{"compound": "α-quartz silicon dioxide", "system": "silicon-site bismuth, net magnetization 0 μB (q = +1), 1 μB (q = 0)", "method": "DD-r²SCAN", "remark": "such values missed their lab check", "relaxation energy in charge state +1, from the equilibrium geometry of charge state 0 [eV]": 1.70, "relaxation energy in charge state 0, from the equilibrium geometry of charge state +1 [eV]": 1.45}